* a-Al$_2$O$_3$ with an OH site density of 7.2 sites/nm², reaction O-H* + HfCl4 → O-HfCl3* + HCl, 1.11 nm² slab cell, gas phase at 10 Pa: transition-state theory on rev-vdW-DF2//r²SCAN+rVV10 (remark: this method missed its lab check on sticking probabilities; one patch of a glass that a learned potential made; other bonds change too; the saddle may be that of another motion; the slab has a lower form) log10(k$_{rev}$/s⁻¹) at 250 °C 12.6, lg of the reactive collision probability at the surface at 250 °C 0.0
* a-HfO$_2$ with an OH site density of 6.7 sites/nm², reaction O-H* + HfCp(NMe2)3 → O-Hf(C5H5)(NMe2)2* + HNMe2 (HfCp(NMe2)3 = (cyclopentadienyl)tris(dimethylamido)hafnium) at a full inhibitor layer of aniline (bound by aniline + OH* → C6H6N* + H2O; 4.2 per nm²), 1.19 nm² slab cell, gas phase at 10 Pa: transition-state theory on HSE06-D3(BJ)//r²SCAN+rVV10 (remark: not checked against measurements; a spectator ligand has slipped on or left its metal; a surface atom is drawn up, over an unknown barrier; an unconfirmed saddle; one patch of a glass that a learned potential made; with estimated vibrations) log10(k$_{rev}$/s⁻¹) at 250 °C 8.2
* a-SiO$_2$ with an OH site density of 4.1 sites/nm², reaction O-H* + Ru(PhEt)(Et-chd) → O-Ru(PhEt)(Et-chd·H)* (Ru(PhEt)(Et-chd) = (1-ethyl-1,4-cyclohexadiene)(ethylbenzene)ruthenium), 1.45 nm² slab cell, gas phase at 10 Pa: transition-state theory on rev-vdW-DF2//r²SCAN+rVV10 (remark: this method missed its lab check on sticking probabilities; a higher saddle may lie on the way; a lower path may exist; an approximate top, which may be no true saddle; one patch of a glass that a learned potential made; the slab has a lower form) log10(k$_{rev}$/s⁻¹) at 250 °C 7.8
* amorphous Si3N4 with 4.3 NH2 and 4.3 NH per nm², carrying the product of N-H* + Mo(NtBu)2(NMe2)2 → N-Mo(NtBu)2(NMe2)* + HNMe2, reaction Mo(NtBu)2(NMe2)* + H2 → MoH(NtBu)2* + HNMe2, 2.33 nm² slab cell, gas phase at 10 Pa: transition-state theory on ωB97M-V//r²SCAN+rVV10 (remark: not checked against measurements; its edge-sharing tetrahedra may be unusually reactive; one patch of a glass that a learned potential made; the reference surface relaxed to a lower form; the slab has a lower form) log10(k$_{rev}$/s⁻¹) at 250 °C 1.6, lg of the reactive collision probability at the surface at 250 °C -16.8
* pristine Ru(0001), reaction Ru(dmpd)2 → C14H21Ru* + H* (by C-H scission; Ru(dmpd)2 = bis(2,4-dimethylpentadienyl)ruthenium), 1.01 nm² slab cell, gas phase at 10 Pa: transition-state theory on r²SCAN+rVV10 (remark: this method missed its lab check on sticking probabilities; crowded by its periodic images) log10(k$_{rev}$/s⁻¹) at 250 °C 5.2, lg of the reactive collision probability at the surface at 250 °C 0.0
* pristine W(110), reaction EtI → C2H4* + I* + H* (in which further bonds part too; EtI = iodoethane), 1.13 nm² slab cell, gas phase at 10 Pa: transition-state theory on r²SCAN+rVV10 (remark: this method missed its lab check on sticking probabilities; a structure isn't fully relaxed; other bonds change too) log10(k$_{rev}$/s⁻¹) at 250 °C -17.8
* TiN(111) slab with NH groups filling all the positions that would continue the N sublattice, reaction N-H* + MoO2Cl2 → N-MoOCl2(OH)*, 0.93 nm² slab cell, gas phase at 10 Pa: transition-state theory on r²SCAN+rVV10 (remark: this method missed its lab check on sticking probabilities) log10(k$_{rev}$/s⁻¹) at 250 °C 4.3
* Cu$_2$O(100) with 5.6 bridging OH/nm² (model of native copper oxide), reaction C3H9OSi* + H2 → C3H10OSi + H* at a full inhibitor layer of (dimethylamino)trimethylsilane (bound by SiMe3(NMe2) + H* → SiC3H9* + C2H7N; 2.8 per nm²), 1.43 nm² slab cell, gas phase at 10 Pa: transition-state theory on r²SCAN+rVV10 (remark: this method missed its lab check on layers' densities and losses; a higher saddle may lie on the way) log10(k$_{rev}$/s⁻¹) at 250 °C 11.5, lg of the reactive collision probability at the surface at 250 °C -11.1
* bare Pt(111), reaction MoCl5 → MoCl4* + Cl*, 1.07 nm² cell, gas at 10 Pa: transition-state theory on optB88-vdW//r²SCAN+rVV10 (remark: r2SCAN+rVV10 missed its lab check on sticking probabilities; its electronic state is in doubt) log10(k$_{rev}$/s⁻¹) at 250 °C 11.0
* pristine Mo(110), reaction Si(nPr)(OMe)3 → Si(nPr)(OMe)2* + OMe* (Si(nPr)(OMe)3 = trimethoxy(propyl)silane), 1.12 nm² slab cell, gas phase at 10 Pa: transition-state theory on optB88-vdW//r²SCAN+rVV10 (remark: r2SCAN+rVV10 missed its lab check on sticking probabilities; a lower path may exist) log10(k$_{rev}$/s⁻¹) at 250 °C 4.7, lg of the reactive collision probability at the surface at 250 °C 0.0
* a-Ta$_2$O$_5$ with an OH site density of 4.7 sites/nm², reaction O-H* + Hf(NMe2)4 → O-Hf(NMe2)3* + HNMe2 (Hf(NMe2)4 = tetrakis(dimethylamido)hafnium) at a full inhibitor layer of trimethoxy(propyl)silane (bound by Si(nPr)(OMe)3 + H* → SiC5H13O2* + CH4O; 1.6 per nm²), 1.27 nm² slab cell, gas phase at 10 Pa: transition-state theory on ωB97M-V//r²SCAN+rVV10 (remark: not checked against measurements; one patch of a glass that a learned potential made; other bonds change too; the slab has a lower form; with estimated vibrations) log10(k$_{rev}$/s⁻¹) at 250 °C 6.7, lg of the reactive collision probability at the surface at 250 °C 0.0
* hydroxylated monoclinic ZrO2(-111), with 4.5 bridging OH per nm², reaction O-H* + Hf(NMe2)4 → O-Hf(NMe2)3* + HNMe2 (Hf(NMe2)4 = tetrakis(dimethylamido)hafnium) at a full inhibitor layer of acetic acid (bound by AcOH + OH* → C2H3O2* + H2O; 4.5 per nm²), less one molecule per cell,, 1.33 nm² cell, gas at 10 Pa: transition-state theory on optB88-vdW//r²SCAN+rVV10 (remark: not checked against measurements; from a constrained structure, not a true saddle; with estimated vibrations) log10(k$_{rev}$/s⁻¹) at 250 °C 11.2, lg of the reactive collision probability at the surface at 250 °C -0.3
* pristine Cu(111), reaction HfCp(NMe2)3 → C11H22HfN3* + H* (by C-H scission; HfCp(NMe2)3 = (cyclopentadienyl)tris(dimethylamido)hafnium) at a full inhibitor layer of 2,2,6,6-tetramethyl-3,5-heptanedione (enol) (bound by Hthd → C11H19O2* + ½ H2; 1.3 per nm²), less one molecule per cell,, 1.48 nm² slab cell, gas phase at 10 Pa: transition-state theory on r²SCAN+rVV10 (remark: not checked against measurements; a product has no bond to the surface, and might desorb; the inhibitors move aside, over an unknown barrier; with estimated vibrations) log10(k$_{rev}$/s⁻¹) at 250 °C 10.7
* bare WC(0001), ending in W, reaction MoCl5 → MoCl4* + Cl* at a full inhibitor layer of aniline (bound by aniline → C6H6N* + ½ H2; 3.4 per nm²), 0.88 nm² cell, gas at 10 Pa: transition-state theory on optB88-vdW//r²SCAN+rVV10 (remark: not checked against measurements; each molecule is taken to wait as the bound ion; from a constrained structure, not a true saddle; other bonds change too; the top may be a constrained point on the way into the layer; with estimated vibrations) log10(k$_{rev}$/s⁻¹) at 400 °C -7.7